{"formula": "rhombohedral CoCuSi4", "sg": "R-3m", "case": "at a pressure of 4 GPa", "xc": "GGA-PBEsol", "average volume per atom [A^3/atom]": 13}
{"formula": "HfTa4W2C7", "sg": "R3m", "case": "+1.5% biaxial strain in the (0001) plane", "xc": "PET-OMat-S (machine-learned potential)", "average volume per atom [A^3/atom]": 11}
{"formula": "orthorhombic TaNbAsP", "sg": "Imm2", "case": "(100) in-plane biaxial strain of +1%", "xc": "GGA-PBE", "average volume per atom [A^3/atom]": 17}
{"formula": "monoclinic W3Pd2Si4", "sg": "C2/m", "xc": "MACE-MPA-0 (machine-learned potential)", "average volume per atom [A^3/atom]": 14}
{"formula": "Ta3NbO10", "sg": "Pm", "case": "+1.5% biaxial strain in the (100) plane", "xc": "GGA-PBEsol", "average volume per atom [A^3/atom]": 14}
{"formula": "monoclinic PdPt3S3Te", "sg": "Pm", "xc": "MACE-MPA-0 (machine-learned potential)", "average volume per atom [A^3/atom]": 21}
{"formula": "orthorhombic Hf3SnO8", "sg": "Amm2", "xc": "GGA-PBE", "average volume per atom [A^3/atom]": 11}
{"formula": "HfVO4", "sg": "Pc", "case": "at 4 GPa", "xc": "GGA-PBEsol", "average volume per atom [A^3/atom]": 10}
{"formula": "trigonal Cd2SSe", "sg": "P3m1", "xc": "Stillinger-Weber (force field)", "average volume per atom [A^3/atom]": 26}
{"formula": "trigonal MgZn2Se3", "sg": "P3m1", "xc": "GGA-PBEsol", "average volume per atom [A^3/atom]": 24}
{"formula": "trigonal Mg2CdZnO4", "sg": "P3m1", "case": "P3m1 chemical order, 20% hetero-pairs", "xc": "GGA-PBEsol", "average volume per atom [A^3/atom]": 13}
{"formula": "tetragonal TaNb2C3", "sg": "I4/mmm", "xc": "GGA-PBE", "average volume per atom [A^3/atom]": 11}